r²SCAN+rVV10 run on RuIn2Sn2 (No. 12) finished: cell volume per atom = 22.8 Å^3/atom
r2SCAN run on Fe2Co3Ga (P-3m1) finished: cell volume per atom = 11.4 Å^3/atom
HSE06 run on Mg3MoO6 (No. 146) finished: cell volume per atom = 10.4 Å^3/atom
r2SCAN run on MnFe14Ga (Cmmm) finished: cell volume per atom = 12.0 Å^3/atom
HSEsol run on AgCdAlTe3 (No. 8) finished: cell volume per atom = 31.2 Å^3/atom
r2SCAN run on MgIn5S8 (No. 166) finished: cell volume per atom = 23.2 Å^3/atom
r²SCAN+rVV10 run on Ca2AsCl (No. 166) finished: cell volume per atom = 26.1 Å^3/atom
r2SCAN run on Sc3InN2 (No. 194) finished: cell volume per atom = 15.1 Å^3/atom
r²SCAN+rVV10 run on Cs2Pt3Se4 (No. 69) finished: cell volume per atom = 28.5 Å^3/atom
r2SCAN run on anti-Ruddlesden–Popper Ba4As2O (I4/mmm) finished: cell volume per atom = 33.0 Å^3/atom
r2SCAN run on SrSc2O4 (No. 63) finished: cell volume per atom = 12.6 Å^3/atom
PBEsol run on orthorhombic MgSiN2 (No. 33) finished: cell volume per atom = 10.7 Å^3/atom
r²SCAN+rVV10 run on Ge2SeS (No. 2) finished: cell volume per atom = 22.4 Å^3/atom
r2SCAN run on Sc4SiSe3 (No. 139) finished: cell volume per atom = 20.4 Å^3/atom
r²SCAN+rVV10 run on Sr2SnO4 (Cmce) finished: cell volume per atom = 14.7 Å^3/atom
r²SCAN+rVV10 run on Ba2HgSe3 (No. 62) finished: cell volume per atom = 31.1 Å^3/atom